DFT results

densified amorphous SiO2, one Ar atom, at one cell's bottleneck, in a ring of 9 Si and 9 O atoms, centred 1.99 Å from the nearest atom of the undisturbed glass, closest contact Ar to O 2.54 Å / rev-vdW-DF2 on r²SCAN+rVV10 geometries (remark: not checked against measurements; the glass is a bond-switching model) / gas permeation barrier, taken as the maximum insertion energy along the easiest path through the glass with respect to the free gas: 2.29 eV / diffusion barrier (highest point on the lowest-barrier path through the glass, relative to the lowest-energy site): 2.17 eV